Simulation summary

At the DFT-HSE06 level, the (100) surface of Ba3Sr3Mg2 in Immm (8.9 Å film) shows a vacuum work function of 2.51 eV. According to DFT-HSE06, the (100) facet of monoclinic Pd₂Au₆Al in C2/m, No. 12 (14.1 Å film) has a vacuum work function of 4.93 eV. At the HISS level, the (110) facet of tetragonal SrZrPd₂ in P4/mmm, No. 123 (9.6 Å film) shows a vacuum work function of 2.95 eV. According to DFT-HSE06, the (110) facet of tetragonal Pt₂Au in I4/mmm, No. 139 (7.9 Å film) has a vacuum work function of 5.58 eV. According to vdW-DF3-opt2, a (110)-oriented slab of Ir₂Co₂NiAl₅ (about 8 Å thick ({101} on the underlying tetragonal axes)) has a vacuum work function of 4.66 eV. According to DFT-HSE06, the (0001) surface of Fe2Co2Ge in R-3m (12.4 Å film) has a vacuum work function of 3.78 eV. At the DFT-HSE06 level, the (110) facet of B2 thorium monoselenide (5.1 Å film) shows a vacuum work function of 2.41 eV. At the WC level, the (11-20) facet of trigonal Hf₃ZrBi₂As₂ in P3m1, No. 156 (9.8 Å film) shows a vacuum work function of 3.90 eV. At the DFT-r2SCAN level, the (11-20) surface of PtPd2Ge4 in R-3m (5.9 Å film) shows a vacuum work function of 4.71 eV. According to DFT-r2SCAN, the (11-20) surface of MnFeNi2 in R3m (4.9 Å film) (remark: doubtful) has a vacuum work function of 4.05 eV. According to r2SCAN+SOC, the (100) facet of orthorhombic NbW₂ in Cmmm, No. 65 (9.5 Å film) has a vacuum work function of 4.18 eV. At the DFT-PBEsol level, the (100) facet of monoclinic Hf₅In₂ in C2/m, No. 12 (12.6 Å film) shows a vacuum work function of 3.77 eV.